Calculated properties

Formula, System, Functional, Remark, Result
Mo ad-cluster of 5 atoms on Ru(0001), adsorbed without reacting with the surface, r2SCAN+rVV10, this method missed its lab check, energy of the heaped or upright form less the flat-lying form 1.33 eV
polar o-phase of HfO2 (Pca2₁), "coherently strained (111) film, -2% biaxial, single ferroelectric domain, 1-axis long, 3-axis parallel to the fluorite-referenced polarization", LDA, not checked against measurements, elastic stiffness C11 477 GPa; elastic stiffness C22 435 GPa; elastic stiffness C33 403 GPa; elastic stiffness C23 152 GPa; elastic stiffness C13 159 GPa; elastic stiffness C12 205 GPa
amorphous InGaZnO4 quenched at 3 K/ps, "O atom (bonded to 2 In and 1 Ga; 2.90 Å from the defect) at an O vacancy holding one H (charge +1; as H on metal; the missing O was bonded to 3 In and 1 Zn; nearest metals Zn at 2.0 Å, In at 2.0 Å, In at 2.7 Å, In at 3.1 Å and Ga at 3.3 Å)", LAK on r2SCAN geometries, such values missed their lab check; a learned potential made the glass, ¹⁷O C_Q 5.60 MHz
otherwise hydrogen-terminated Si(110) surface, "reaction GaCl3(g) → GaCl2* + Cl* (dissociative adsorption) at two bonded surface atoms (bare Si and bare Si), surface cell area 1.25 nm²", r2SCAN+rVV10, -, new Ga-Si bond length in the product 2.38 Å; new Cl-Si bond length in the product 2.09 Å